At the r2SCAN+U level, MgCrF7 (Imma) (remark: the crystal is unstable) shows a decomposition energy per F2 released of 0.38 eV per molecule.
According to DFT (r2SCAN), BeMnF6 (Cc) (remark: the crystal is unstable) has a decomposition energy per F2 released of 2.86 eV per molecule.
At the DFT (r2SCAN) level, GaF3 (R-3c) (species: F2) shows a decomposition energy per F2 released of 7.74 eV per molecule and a first-stage gravimetric F2 release capacity of 45 %.
According to DFT (r2SCAN), PbF4 (I4/mmm, no. 139) (remark: the crystal is unstable) has a decomposition energy per F2 released of 1.89 eV per molecule.
According to r2SCAN+U, MnAlF7 (P21/c) (remark: the crystal is unstable) has a decomposition energy per F2 released of 1.93 eV per molecule.